Simulation summary

B₂S₂O₉ (C2)
functional: HSE06+D3(BJ)
atomic volume: 10.7 Å3/atom

Ba₂Au₃Pb (Pmm2)
functional: DFT-PBEsol
atomic volume: 28.6 Å3/atom

Li₂GaF₅ (P4/mmm)
functional: HISS
atomic volume: 13.6 Å3/atom

GaSbTa₂O₈ (P2)
functional: DFT (r2SCAN)
atomic volume: 11.9 Å3/atom